We ran rev-vdW-DF2 on CoH(PF3)(a) → Co(PF3)(a) + H(a) on CoAl(110)-Al/Co (remark: the program warned about an electronic state) and found that its Co-H bond length in the transition state (breaking bond) is 2.36 angstrom, its imaginary frequency of the transition state (magnitude, rigid slab) is 486 cm-1, its q_ads(TS), net Bader charge is -0.81 e and its change in forward activation energy on including zero-point energy is -0.04 eV.